Simulation summary

At the PET-OMAD-S (machine-learned potential) level, Ca$_{2}$YInTe$_{5}$ (space group P2$_{1}$) shows a lowest optical phonon at the zone centre (negative if imaginary) of 27.19 cm⁻¹.
At the PBE+D3 level, fluorite cadmium difluoride (space group Fm-3m) shows a lowest optical phonon at the zone centre (negative if imaginary) of 208.6 cm⁻¹, a mean electronic relative permittivity of 2.813, a long-wavelength refractive index (mean over directions) of 1.677 and a birefringence (extraordinary less ordinary index) of 0.000. Measurements on CdF2 (Fm-3m) find an electronic permittivity of 2.4 (fluorite, 80 K) and a refractive index of 1.56 (C1 (fluorite), at 589 nm).
According to EAM (force field), CoAgCu$_{2}$ (space group P2) has a lowest optical phonon at the zone centre (negative if imaginary) of 52.53 cm⁻¹.
According to PBE+D3(BJ), HfSSe (space group P3m1) (under biaxial strain of -3.6% in the (0001) plane, other dimensions fixed) has a lowest optical phonon at the zone centre (negative if imaginary) of 111.5 cm⁻¹.
According to DFT-PBE, a 2D slab of W$_{2}$Se$_{3}$S has a lowest optical phonon at the zone centre (negative if imaginary) of 97.59 cm⁻¹.
At the MACE-MPA-0 (machine-learned potential) level, calcite-type gallium orthoborate shows a lowest optical phonon at the zone centre (negative if imaginary) of 199.2 cm⁻¹.
At the DFT-PBEsol level, LiNbO3-type zinc metatitanate shows a lowest optical phonon at the zone centre (negative if imaginary) of 123.0 cm⁻¹.
At the EAM (force field) level, Fe$_{4}$PtNi$_{3}$ (space group I4/mmm) shows a lowest optical phonon at the zone centre (negative if imaginary) of 75.93 cm⁻¹.
According to DFT-PBE, PbSrHf$_{2}$O$_{6}$ (space group Amm2) has a lowest optical phonon at the zone centre (negative if imaginary) of -36.09 cm⁻¹.
At the PET-MAD-S 1.6 (machine-learned potential) level, a sheet of ZrSnS4 shows a lowest optical phonon at the zone centre (negative if imaginary) of 56.59 cm⁻¹.
At the SevenNet-0 (machine-learned potential) level, ScCu2 (space group P6/mmm) (at 3 GPa) shows a lowest optical phonon at the zone centre (negative if imaginary) of 72.42 cm⁻¹.
At the SevenNet-l3i5+D3(BJ) (machine-learned potential) level, GaAlP$_{2}$ (space group P3m1) (at 1 GPa) shows a lowest optical phonon at the zone centre (negative if imaginary) of 94.74 cm⁻¹.